DFT (r2SCAN) predicts that AgZn3 (space group P6_3/mmc) has a reflectivity at 450 nm of 72 %, a reflectivity at 550 nm of 65 %, a reflectivity at 633 nm of 59 % and a reflectivity at 650 nm of 57 %.

DFT (r2SCAN) predicts that Sr5Pd2Ga (space group I4/mcm) has a reflectivity at 450 nm of 52 %, a reflectivity at 550 nm of 53 %, a reflectivity at 633 nm of 53 % and a reflectivity at 650 nm of 53 %.